Calculated properties

r2SCAN run on NbVO2 (Cmmm) finished: highest magnetic moment on any atom = 1.31 μ_B, magnetization = 0.00 T, magnitude of the spin polarisation P at the Fermi energy = 0.0 %